Simulation summary

rev-vdW-DF2//r2SCAN+rVV10 gives the ligand transfer F* + SiCl2(CH3)2 → Cl* + SiFCl(CH3)2, which hands Cl to a top Zn atom (originally bonded to 4 F and 1 O) on F-terminated wurtzite ZnO(10-10) with 11.9 F/nm² (1.34 nm² surface cell) (remark: not checked against measurements; the surface is metastable, as it has a lower form) an energy of the deepest minimum found relative to the separated reactants of -1.44 eV and a reaction energy from the most strongly bound state found to the separated products of 0.49 eV.